compound; space group; functional; E_f [eV/atom]
PdPtAg2; R3m; r2SCAN; -0.07
VPd5Au6; Cmmm; r2SCAN; -0.14